Formula, Space group, System, Functional, Remark, Result
ordered In₀.₆Ga₀.₄P₀.₆As₀.₄, "Cm, No. 8", "Ga_In⁰ (next to 1 As and 3 P), 30-atom cell", DFT (PBE), -, average outward relaxation of the first-neighbor shell around the defect -0.141 Å; maximum atomic displacement in the host lattice 0.147 Å
MnI₂ (manganese(II) iodide), "P3̄m1, No. 164", "2D slab, 2 layers", rev-vdW-DF2, not the ground state, mean nearest-neighbor separation 2.890 Å; distance between the outermost atomic planes 10.12 Å; mean layer spacing 6.797 Å
Al4As3P, P-43m, -, RPBE, -, theoretical band-gap energy 1.5 eV
(100)-oriented NbMoSi₄ surface, "Cmmm, No. 65", 9.2 Å film, DFT (PBE), -, surface energy σ 2.0 J/m2